BaZn$_2$Si$_2$O$_7$ (Cmcm), Hg atom occupying a Zn lattice site ($\mathrm{Hg_{Zn}}$), x_Hg = 12.5% | HSE06 | unit cell dimension a 13.07 angstrom | b 7.931 angstrom | c lattice constant 6.669 angstrom | average distance from the impurity site to the 4 nearest atoms 2.210 angstrom | relative change in volume per atom 1.816 %
Pt$_5$Ni$_3$Ge$_7$Si (Pm), As atom occupying a Ge lattice site ($\mathrm{As_{Ge}}$) (site 7 of 7), 1-in-21 replacement | BEEF-vdW (remark: doubtful: it includes the strain energy of another functional's geometry) | substitutional energy 0.30 eV
AgAl$_2$Te$_4$ (P-42m), neutral Te self-interstitial ($\mathrm{Te_{i}}$), 28-atom supercell | PBEsol | density of states N(E) averaged over approximately E$_F$ ± 0.4 eV 0.269 states/eV per atom
Y$_2$VIr$_3$ (R-3m) | optPBE-vdW | density of states N(E) averaged over approximately E$_F$ ± 0.4 eV 0.623 states/eV per atom
AuAlTe2 (I-42d) | N12 | calculated energy band gap 0.37 eV
PdSn, (110) slab, thickness ≈ 10 Å | HISS (remark: doubtful) | density of states N(E) averaged over approximately E$_F$ ± 0.2 eV 0.252 states/eV per atom
Ga$_3$Al$_2$As$_3$PSb (C2) | r2SCAN | volume 23.5 Å³/atom
InAl$_5$N$_3$As$_3$ (Cm), neutral As vacancy ($\mathrm{V_{As}}$) (site 1 of 3), relative to the pure elements, supercell of 36 atoms | vdW-DF3-opt1 (remark: doubtful: it includes the strain energy of another functional's geometry) | E$_{form}$ 1.46 eV
Zr$_8$Ga$_4$CN$_3$ (P-3m1), neutral N vacancy ($\mathrm{V_{N}}$) (site 1 of 2), 48-atom supercell | TASK | density of states N(E) averaged over approximately E$_F$ ± 0.4 eV 0.358 states/eV per atom
FeAu4 (I4/mmm) | PBEsol | calculated energy band gap 0.00 eV
(1 0 0) rutile iridium(IV) oxide surface, 6.7-Å-thick slab | LDA (remark: doubtful: the cells may differ in a second way, such as a distortion that only some of them made, so their differences needn't come from the stated change) | density of states N(E) averaged over approximately E$_F$ ± 0.2 eV 0.788 states/eV per atom
VNi$_4$Al (C2/m) | HSE06 | density of states N(E) averaged over approximately E$_F$ ± 0.4 eV 0.504 states/eV per atom